Computed values

Crystal & Space group & System & Functional & Remark & Result \\
\hline
IrSn2 & Fm-3m, #225 & As at the Sn position, 1 in 16 & SCAN & - & near-Fermi-level density of states (DOS, window half-width ≈ 0.4 eV) 0.402 states/eV per atom \\
BeCd3Zn2Te6 & P1, #1 & Mn at the Zn position (site 1 of 2), 1 in 4 & HSE06 & - & calculated largest eigenvalue gap in the neighborhood of the Fermi level 1.940 eV; calculated energy gap between occupied and unoccupied states 1.940 eV; total spin magnetic moment of the cell 5 μB; highest spin magnetic moment among all atomic sites 4.616 μB \\
CuP4 & - & (010) surface slab, about 7 Å thick & r2SCAN & - & electron work function 5.18 eV \\
La5CS4 & I4/m, #87 & - & vdW-DF2 & - & calculated E_g 0.00 eV \\
Ag2SiSeTe2 & Cmc21 & (010) surface, 7.4 Å film & HISS & - & calculated minimum vertical band gap 2.300 eV \\
Ag14GaSn & Amm2, #38 & neutral vacancy on the Ag sublattice (site 6 of 7), 32-atom cell & PBEsol & - & near-Fermi-level density of states (DOS, window half-width ≈ 0.4 eV) 0.286 states/eV per atom \\
TaNbW14 & Cmmm & neutral Ta-on-W antisite (site 4 of 6), 32-atom cell & r2SCAN & - & avg. 1NN radial relaxation around the defect (+ outward, − inward) 0.016 angstrom; maximum displacement of a host atom from its unrelaxed position 0.016 angstrom \\
(11-20)-oriented Ba2AuCu surface & R3m, #160 & 4.5 Å film & r2SCAN & - & near-Fermi-level density of states (DOS, window half-width ≈ 0.2 eV) 0.483 states/eV per atom \\
(100)-oriented Th2Pd2In surface & P4/mbm, #127 & 7.8 Å film & r2SCAN+D3(BJ)-ATM+SOC & doubtful: it includes the strain energy of another functional's geometry & surface energy σ 1.73 J/m^2 \\
(100)-oriented LaPd5Ag2 surface & I4/mmm, #139 & 8.3 Å film & HSE06 & - & calculated E_g 0.00 eV \\
A15 V3Ge & Pm-3n, #223 & Ru at the Ge position, 1 in 8 & PBEsol & - & substitutional energy 0.33 eV \\
HfSn3S5Se3 & Pm & - & r2SCAN+D3(BJ) & - & average volume per atom 24.3 A^3/atom \\
Sr2SnO4 & P42/ncm & - & MS-B86bl & doubtful: it includes the strain energy of another functional's geometry & ΔH_f -2.30 eV per atom \\
SnGe8C & Cm & Al substituting for Ge (site 4 of 8), 1 in 24 & WC & - & near-Fermi-level density of states (DOS, window half-width ≈ 0.4 eV) 0.138 states/eV per atom \\
(110)-oriented TiCoAl surface & Cmcm, #63 & 10.9 Å film & PBEsol & - & electron work function 3.53 eV \\
Ta4Nb4Cr12CoNi3 & C2/m, #12 & - & SevenNet-l3i5 (machine-learned potential) & - & ΔH_f -0.16 eV per atom \\